First-principles data

monoclinic C2H5Cl (P2_1/c, #14)
functional: HSE06+D3(BJ)
lowest optical phonon at the zone centre (negative if imaginary): 14.81 cm⁻¹

monoclinic PtMoS4 (C2/m, #12)
functional: rev-vdW-DF2
lowest optical phonon at the zone centre (negative if imaginary): -79.21 cm⁻¹

tetragonal BaYCrNiO5 (P4mm, #99)
functional: PET-OMat-S (machine-learned potential)
lowest optical phonon at the zone centre (negative if imaginary): 93.57 cm⁻¹

Ba2CuO2Cl2 (I4/mmm)
functional: LDA
lowest optical phonon at the zone centre (negative if imaginary): 82.73 cm⁻¹

ZrHfCu (P4/mmm)
functional: PET-OMat-S (machine-learned potential)
lowest optical phonon at the zone centre (negative if imaginary): 62.15 cm⁻¹

tetragonal CoPt2Pd5 (I4/mmm, #139)
functional: EAM (force field)
lowest optical phonon at the zone centre (negative if imaginary): 92.16 cm⁻¹

orthorhombic VTe5 (Cmcm, #63)
functional: rVV10
lowest optical phonon at the zone centre (negative if imaginary): 19.33 cm⁻¹

trigonal ordered PbS0.5Se0.25Te0.25 (P3m1, #156)
functional: r2SCAN
lowest optical phonon at the zone centre (negative if imaginary): 21.45 cm⁻¹

rhombohedral Hf2MnNi3 (R-3m, #166)
functional: PET-OMat-S (machine-learned potential)
lowest optical phonon at the zone centre (negative if imaginary): 94.83 cm⁻¹

orthorhombic Y2LuZn6Al6 (Fmmm, #69)
functional: PET-OMat-S (machine-learned potential)
lowest optical phonon at the zone centre (negative if imaginary): 53.81 cm⁻¹

trigonal Hg2MgSSe2 (P-3m1, #164)
functional: r2SCAN
lowest optical phonon at the zone centre (negative if imaginary): -129.1 cm⁻¹

tetragonal USnS (P4/nmm, #129)
functional: PBEsol
lowest optical phonon at the zone centre (negative if imaginary): 62.48 cm⁻¹

Fr3Na2AgSbP (R3m)
functional: PET-MAD-S 1.6 (machine-learned potential)
lowest optical phonon at the zone centre (negative if imaginary): -27.52 cm⁻¹

TiFePb2O6 (Fm-3m)
functional: SevenNet-0 (machine-learned potential)
lowest optical phonon at the zone centre (negative if imaginary): -132.3 cm⁻¹

tetragonal CuZnHgBTe4 (I-4, #82)
functional: PET-OMAD-S (machine-learned potential)
lowest optical phonon at the zone centre (negative if imaginary): 34.47 cm⁻¹

orthorhombic W4N3 (Cmmm, #65)
functional: PET-MAD-S 1.6 (machine-learned potential)
lowest optical phonon at the zone centre (negative if imaginary): 116.1 cm⁻¹

tetragonal CaAuHg3 (I4mm, #107)
functional: PET-OMat-S (machine-learned potential)
lowest optical phonon at the zone centre (negative if imaginary): 19.87 cm⁻¹

monoclinic C10H16N4O4 (P2_1/c, #14), pressurized to 3 GPa
functional: r2SCAN+D3(BJ)
lowest optical phonon at the zone centre (negative if imaginary): 18.71 cm⁻¹

Sn2HfS6, freestanding sheet
functional: MACE-MPA-0 (machine-learned potential)
lowest optical phonon at the zone centre (negative if imaginary): 41.01 cm⁻¹

SmFe2C2 (I4/mmm)
functional: PET-OMat-S (machine-learned potential)
lowest optical phonon at the zone centre (negative if imaginary): 102.4 cm⁻¹

hexagonal Yb3InN2 (P6_3/mmc, #194)
functional: PET-OMat-S (machine-learned potential)
remark: doubtful: it relaxed to a cell whose proportions differ from the given one's by over 8%
lowest optical phonon at the zone centre (negative if imaginary): 28.10 cm⁻¹

BaSr2SnO (P4/mmm)
functional: BLYP
lowest optical phonon at the zone centre (negative if imaginary): 50.69 cm⁻¹

rhombohedral V3Mn3Sb2 (R32, #155)
functional: SevenNet-l3i5 (machine-learned potential)
lowest optical phonon at the zone centre (negative if imaginary): 74.96 cm⁻¹

wurtzite aluminum arsenide, +2% [0001] uniaxial strain
functional: PBEsol
lowest optical phonon at the zone centre (negative if imaginary): 69.91 cm⁻¹
mean electronic relative permittivity: 9.627
long-wavelength refractive index (mean over directions): 3.103
lab value: unstrained AlAs (F-43m): refractive index = 3.1 (at 676.6 nm); unstrained AlAs (zincblende, F-43m): electronic permittivity = 8.16